Crystal; Space group; System; Theory; Remark; Result
reidite (zirconium silicate); -; copper substituting for zirconium (Cu_Zr), 1 out of 8; r2SCAN+rVV10; -; "cell spin magnetic moment 3 Bohr magnetons; maximum local spin moment 1.002 Bohr magnetons"
BaLaNiRuO6; I-4, #82; iron substituting for ruthenium (Fe_Ru), 1 out of 4; r²SCAN; -; "cell spin magnetic moment 20 Bohr magnetons; maximum local spin moment 2.837 Bohr magnetons"
Sc3GaO6; R-3, #148; cadmium substituting for scandium (Cd_Sc), 1 out of 12; PBEsol; -; "cell spin magnetic moment 1 Bohr magnetons; maximum local spin moment 0.212 Bohr magnetons"
Bi2Ge3O9; P63/m, #176; titanium substituting for bismuth (Ti_Bi), 1 out of 4; PBEsol+SOC; -; "cell spin magnetic moment 0.991 Bohr magnetons; maximum local spin moment 0.763 Bohr magnetons; largest orbital moment magnitude on any atom 0.003 Bohr magnetons"
InAl3N4; P21, #4; carbon substituting for nitrogen (C_N) (site 1 of 4), 1 out of 16; r2SCAN+D3(BJ); -; "cell spin magnetic moment 1 Bohr magnetons; maximum local spin moment 0.448 Bohr magnetons"
MgCd2S3; Cm, #8; neutral magnesium vacancy (V_Mg) (site 2 of 2), cell size N_atoms = 36; r²SCAN; -; "cell spin magnetic moment 1.988 Bohr magnetons; maximum local spin moment 0.279 Bohr magnetons"
MgInBr3; Pnma, #62; neutral indium antisite on the magnesium site (In_Mg), cell size N_atoms = 40; PBEsol; doubtful; "cell spin magnetic moment 0.333 Bohr magnetons; maximum local spin moment 0.112 Bohr magnetons"
ZrSHBr; -; neutral bromine vacancy (V_Br) in a sheet, cell size N_atoms = 48; r2SCAN+rVV10; -; "cell spin magnetic moment 1 Bohr magnetons; maximum local spin moment 0.080 Bohr magnetons"
BaPbHf2O6; Pmm2, #25; nitrogen substituting for oxygen (N_O) (site 4 of 4), 4.17% N doping; PBEsol; -; "cell spin magnetic moment 1.001 Bohr magnetons; maximum local spin moment 0.429 Bohr magnetons"
ScAlTa2O8; P2/m, #10; neutral oxygen vacancy (V_O) (next to 2 Sc and 1 Ta), cell size N_atoms = 24; r²SCAN; doubtful; "cell spin magnetic moment 0.500 Bohr magnetons; maximum local spin moment 0.193 Bohr magnetons"
B6P3AsSb2; Cm, #8; selenium substituting for antimony (Se_Sb) (site 2 of 2), 1 out of 12; MVS; doubtful: the moment doesn't fit the electron count, so bands are partly filled on this k-mesh; "cell spin magnetic moment 0.525 Bohr magnetons; maximum local spin moment 0.161 Bohr magnetons"
RbEuS2O8; C2/c, #15; bromine substituting for oxygen (Br_O) (site 2 of 4), 1 out of 32; PBEsol; -; "cell spin magnetic moment 25 Bohr magnetons; maximum local spin moment 6.228 Bohr magnetons"
Hf3PtS8; -; neutral Hf vacancy (site 1 of 2) in a sheet, 36-atom cell; r²SCAN; doubtful: the moment doesn't fit the electron count, so bands are partly filled on this k-mesh; "cell spin magnetic moment 3.512 Bohr magnetons; maximum local spin moment 0.426 Bohr magnetons"
Gd3Cu3Sb4; I-43d, #220; neutral gadolinium vacancy (V_Gd), cell size N_atoms = 40; HSE06; doubtful: the k-mesh, or the interpolation on it, may be too coarse; cell spin magnetic moment 74 Bohr magnetons
BaSrSe2O8; R-3, #148; nitrogen substituting for oxygen (N_O) (4-fold site), 12.5% N doping; vdW-DF-cx; -; "cell spin magnetic moment 1 Bohr magnetons; maximum local spin moment 0.543 Bohr magnetons"
In6AlN7; R3m, #160; germanium substituting for nitrogen (Ge_N) (site 5 of 7), 3.57% Ge doping; PBEsol; doubtful: the moment doesn't fit the electron count, so bands are partly filled on this k-mesh; "cell spin magnetic moment 0.556 Bohr magnetons; maximum local spin moment 0.130 Bohr magnetons"
CsKCd2Sb2; P-3m1, #164; silver substituting for cadmium (Ag_Cd), 1 out of 8; r²SCAN; doubtful: the moment doesn't fit the electron count, so bands are partly filled on this k-mesh; "cell spin magnetic moment 0.539 Bohr magnetons; maximum local spin moment 0.046 Bohr magnetons"
Cs2GeCl5Br; I4mm; Te substituting for Br, 1 in 4; optB88-vdW; -; "cell spin magnetic moment 1 Bohr magnetons; maximum local spin moment 0.806 Bohr magnetons"
tetragonal calcium tungstate; -; gold substituting for tungsten (Au_W), 1 out of 8; r²SCAN; -; "cell spin magnetic moment 3 Bohr magnetons; maximum local spin moment 0.625 Bohr magnetons"
K2Na3AuO4; C2/m, #12; neutral potassium vacancy (V_K), cell size N_atoms = 30; r²SCAN; -; "cell spin magnetic moment 1 Bohr magnetons; maximum local spin moment 0.114 Bohr magnetons"
ilmenite-type nickel titanate; -; lead substituting for titanium (Pb_Ti), 1 out of 8; TASK; not the ground state; "cell spin magnetic moment 16 Bohr magnetons; maximum local spin moment 1.685 Bohr magnetons"
CsMg2Cd2As3; Pmmm, #47; neutral arsenic self-interstitial (As_i), cell size N_atoms = 32; LDA; doubtful; "cell spin magnetic moment 0.248 Bohr magnetons; maximum local spin moment 0.029 Bohr magnetons"
Ca2CoCuN2; Pmmm, #47; neutral nitrogen vacancy (V_N) (next to 2 Co), cell size N_atoms = 24; r2SCAN+rVV10; doubtful; "cell spin magnetic moment 0.000 Bohr magnetons; maximum local spin moment 1.748 Bohr magnetons"
ilmenite zinc metastannate; -; phosphorus substituting for zinc (P_Zn), 25% P doping; LDA; -; "cell spin magnetic moment 0.912 Bohr magnetons; maximum local spin moment 0.323 Bohr magnetons"